Computed values

When C54 TiGe₂(001) [Fddd] (6.5 Å thick film) is calculated with r2SCAN+rVV10 (remark: doubtful: it includes the strain energy of another functional's geometry), the γ_surf is 1.86 J m⁻².
We ran r²SCAN on the (10-10) surface of ZrRuAl [P-62m] (8.4 Å film) (remark: doubtful) and found that its near-Fermi-level density of states (DOS, window half-width ≈ 0.2 eV) is 0.403 states/eV per atom.
When an isolated sheet of Sn₅Ge₃O₈ [Pmm2] (2-layer slab) is calculated with r2SCAN+rVV10 (remark: doubtful), the ionization potential (IP) is 4.57 eV.
We ran OFR2 on the As_{Bi} defect in Sc₂BiO₂ (scandium bismuth oxide) [I4/mmm] (1/5 substitution) and found that its near-Fermi-level density of states (DOS, window half-width ≈ 0.4 eV) is 0.138 states/eV per atom.